Computed values

Q: What does DFT (LDA) give for anatase TiO2 with 1 B for Ti and 1 F for O in 16 formula units (lowest arrangement found, stress-free, space group P1, the ideal anatase cell's axes a ≤ b) (remark: the same calculation in r2SCAN+rVV10 missed its lab check; the cell is polar, so this may be a frozen ferroelectric's response)?
A: The soft-mode wavenumber along a is 259 cm⁻¹, the soft-mode frequency ω_s in the b direction is 255 cm⁻¹, the soft TO mode frequency for E ∥ c is 341 cm⁻¹, the ratio of the soft-mode dielectric strength to the ionic permittivity along a is 0.26, the soft-mode dielectric strength normalised to the sum over all polar phonons (E ∥ b) is 0.35 and the soft-mode fraction of the ionic dielectric constant along c is 0.20.